Calculated properties

Ti6N (space group R-3, no. 148) was studied in DFT (r2SCAN), where its energy of formation equals -0.61 eV per atom. CuGeC (space group P3, no. 143) was studied in DFT (r2SCAN), where its volume equals 15.1 Å³ per atom. Within r²SCAN+U+rVV10, GeW2O7 (space group C2, no. 5) is found to have an energy of formation of -2.01 eV per atom. Within PET-MAD, harmonic, on a structure that the potential relaxed and DFT didn't, SnSi5 (space group I-4m2, no. 119) is found to have a lowest optical phonon at Γ (negative if imaginary) by a learned potential of 8 cm⁻¹, a highest phonon at Γ without the LO shift by a learned potential of 510 cm⁻¹, a lowest phonon among the waves that double the cell (negative if imaginary) by a learned potential of -45 cm⁻¹, a most imaginary phonon (negative, or 0 if there is none) by a learned potential of -45 cm⁻¹ and a top of the phonon spectrum by a learned potential of 510 cm⁻¹. Within hybrid DFT (HSE06), Ba3Sc2Ir2O12 (space group Pn-3m, no. 224) is found to have a computed least direct gap of 1.23 eV. Within DD-r²SCANH with spin-orbit coupling, InSe (space group C2/m, no. 12) is found to have a computed band gap of 2.38 eV. In the lab, InSe (phase not stated) shows a band gap of 1.23 eV (single crystal, 298 K, indirect). Ru2IrO5 (space group P4/m) was studied in DFT (r2SCAN), where its volume equals 13.5 Å³ per atom. Within r²SCAN+rVV10, P4S10 (space group P-1, no. 2) is found to have a net moment of 0.00 μB per atom. The (131) surface of SrNi5P3 (space group Cmcm) (no spin) was studied in DFT (r2SCAN), where its surface energy equals 1.41 J/m². Bi2IrSe5 (space group P-3) (no spin) was studied in r²SCAN+rVV10, where its energy of formation equals -0.33 eV per atom. Within DFT (r2SCAN), Tc4As3 (space group Pnma, no. 62) is found to have an energy of formation of -0.02 eV per atom. Within DFT (r2SCAN), LaMnFeCrN4 (space group Cc) is found to have an energy of formation of -0.71 eV per atom. Within r²SCAN+U+rVV10, HfSnGeO6 (space group P4_2nm, no. 102) (no spin) is found to have a computed least direct gap of 3.18 eV. Within DFT (r2SCAN), Na4CaSI4 (space group I4/mmm) is found to have an energy of formation of -1.59 eV per atom. V2ZnSi3 (space group C2, no. 5) was studied in DFT (r2SCAN) (remark: the magnetic order is undecided), where its largest atomic moment equals 0.23 μB, its magnetisation equals 0.00 T, its size of the spin polarisation at Fermi level equals 0.00 % and its lead of parallel spins over the best other order equals 0.0 meV per magnetic atom. Within r²SCAN+rVV10, BiRhRuO6 (space group P1, no. 1) is found to have an energy of formation of -1.10 eV per atom.